First-principles data

HoMoO₄F (space group No. 14) (at 600 K) was studied in r²SCAN, where its median phonon MFP for thermal transport equals 9.5 nm, its median speed of heat-carrying phonons equals 2.4 km/s and its median τ_ph (heat carriers) equals 3.8 ps. InSbO₄ (space group No. 65) (at 600 K) was studied in r²SCAN, where its median phonon MFP for thermal transport equals 25 nm, its median speed of heat-carrying phonons equals 3.6 km/s and its median τ_ph (heat carriers) equals 7.2 ps.